Calculated properties

PdSiSe3 (C2/m), mobile electrons by r²SCAN with spin–orbit coupling (remark: The undoped crystal's own electrons and holes change the coefficient by 10 μV/K or more up to 10¹⁸ per cm³ at 900 K, and the second set's often at heavier doping and lower temperature too. Those values hang on the gap, and on giving electrons and holes the same relaxation time. r2SCAN usually makes a gap too narrow. HSE06 gives these bands a gap of 1.82 eV) -> Seebeck coefficient (1e+18 cm⁻³ doping, 300 K) -467 μV K⁻¹, Seebeck coefficient (1e+19 cm⁻³ doping, 300 K) -273 μV K⁻¹, Seebeck coefficient (1e+20 cm⁻³ doping, 300 K) -114 μV K⁻¹, Seebeck coefficient (1e+21 cm⁻³ doping, 300 K) -41 μV K⁻¹
RbLiCl2 (Cmcm) by HSE -> ε_∞ 2.39, index of refraction (n) 1.55, linear birefringence 0.005, sub-gap reflectivity R 0.046, α_el 7.89 Å³ per formula unit
Zr3Ni4Bi4 (I-42m) by r²SCAN -> dominant Raman mode frequency 222 1/cm, percent area of the most intense Raman band 25, scattering efficiency of the strongest Raman line 2700 ×10⁻⁹ per cm per sr, total Raman efficiency S_tot 11000 ×10⁻⁹ per cm per sr, isotropic average of the electronic dielectric tensor 20.35
tetragonal NiZn by r²SCAN -> mean on-site interatomic force constant (IFC) for Ni 129 N/m, mean on-site interatomic force constant (IFC) for Zn 139 N/m
RhSeF (P3m1), mobile electrons by r²SCAN with spin–orbit coupling (remark: The undoped crystal's own electrons and holes change the coefficient by 10 μV/K or more up to 10¹⁸ per cm³ at 900 K, and the second set's often at heavier doping and lower temperature too. Those values hang on the gap, and on giving electrons and holes the same relaxation time. r2SCAN usually makes a gap too narrow. HSE06 gives these bands a gap of 1.67 eV) -> Seebeck coefficient (1e+18 cm⁻³ doping, 900 K) -563 μV K⁻¹, Seebeck coefficient (1e+19 cm⁻³ doping, 900 K) -547 μV K⁻¹, Seebeck coefficient (1e+20 cm⁻³ doping, 900 K) -356 μV K⁻¹, Seebeck coefficient (1e+21 cm⁻³ doping, 900 K) -190 μV K⁻¹
BaGeTeO6 (P-31c) by r²SCAN -> rms vibrational amplitude of barium along a single axis at T = 0 K 0.038 Å, rms vibrational amplitude of germanium along a single axis at T = 0 K 0.035 Å, rms vibrational amplitude of tellurium along a single axis at T = 0 K 0.030 Å, rms vibrational amplitude of oxygen along a single axis at T = 0 K 0.055 Å
SrSi2O5 (Cmce) by r²SCAN -> average linear thermal expansion coefficient at room temperature 9.6 ppm/°C, mean CLTE, 300 K to 1000 K 11.2 ppm/°C, direction-averaged linear thermal expansivity at room temperature from a full quasi-harmonic calculation 10.5 ppm/°C, mode-averaged Grüneisen parameter ⟨γ⟩ at room temperature 1.35, isochoric temperature derivative of pressure at room temperature 3.5 MPa/K, zero-point lattice expansion ΔV/V 0.84 % of volume
Nd2SiO4Se (Pbcm) by r²SCAN -> rms displacement of Nd along the a axis at 298 K 0.072 Å, √⟨u_b²⟩ of Nd at 298 K 0.074 Å, √⟨u_c²⟩ of Nd at 298 K 0.085 Å, rms displacement of Si along the a axis at 298 K 0.059 Å, √⟨u_b²⟩ of Si at 298 K 0.065 Å, √⟨u_c²⟩ of Si at 298 K 0.063 Å
Cs3Ho2Br9 (R-3c), for T = 300 K by r²SCAN+rVV10 -> ω at 50% κ_ph accumulation 22 1/cm, ω at 90% κ_ph accumulation 138 1/cm
Mo5B3 (I4/mcm) by r²SCAN -> rms vibrational amplitude of molybdenum along a single axis at T = 298 K 0.051 Å, rms vibrational amplitude of boron along a single axis at T = 298 K 0.068 Å
KCr3Se3 (P63/m) by r²SCAN -> √⟨u_c²⟩ of K at 298 K 0.178 Å, K RMS displacement ⊥ c at 298 K 0.154 Å, √⟨u_c²⟩ of Cr at 298 K 0.091 Å, Cr RMS displacement ⊥ c at 298 K 0.112 Å, √⟨u_c²⟩ of Se at 298 K 0.097 Å, Se RMS displacement ⊥ c at 298 K 0.115 Å
Li2MnSiO4 (Pc), at 600 K by r²SCAN+U -> lattice thermal conductivity along the a axis within a single 100 nm grain 3.3 W/(m K), b-axis lattice thermal conductivity of a single 100 nm grain 2.6 W/(m K), lattice contribution to the thermal conductivity along c within one grain of size 100 nm 3.0 W/(m K)